Simulation summary

With DFT (LDA), we obtain for trigonal MnSeTe in P3m1, No. 156 an average volume per atom of 20.4 Å^3/atom.
Calculations on ScSbSe3 in R3m with DFT (LDA) yield an average volume per atom of 24.0 Å^3/atom.
Calculations on tetragonal MgCo5Ga4 in P4/mmm, No. 123 with MACE-MPA-0 (machine-learned potential) yield an average volume per atom of 12.3 Å^3/atom.
Calculations on monoclinic La3Au3Al4Ga2 in Cm, No. 8 with PET-OMat-S (machine-learned potential) yield an average volume per atom of 22.6 Å^3/atom.
With DFT (r2SCAN), we obtain for orthorhombic TiTaB3 in Cmcm, No. 63 an average volume per atom of 9.6 Å^3/atom.
Calculations on monoclinic CaLaCuTe3 in P2_1/m, No. 11 with r2SCAN+rVV10 yield an average volume per atom of 31.4 Å^3/atom.
Calculations on tetragonal LiCd2GaTe4 in I-42m, No. 121 with PBEsol+D3(BJ) yield an average volume per atom of 30.8 Å^3/atom.
With DFT (r2SCAN), we obtain for tetragonal MgNi4Ag4 in I4/mmm, No. 139 an average volume per atom of 14.2 Å^3/atom.